DFT results

DFT-r2SCAN predicts that Fe3Ta2V (No. 166) (remark: doubtful) has a net magnetization of 0.92 μ_B/atom.